Task: estimate the diffusion Monte Carlo on cohesion (with LDA's fixed nodes, against r2SCAN) result for CsSbBr6 [R-3].
Answer: DMC correction to E_coh 0.11 eV atom⁻¹

Task: estimate the diffusion Monte Carlo on cohesion (with LDA's fixed nodes, against r2SCAN+rVV10) result for Be11C4N2 [P3m1].
Answer: DMC correction to E_coh -0.41 eV atom⁻¹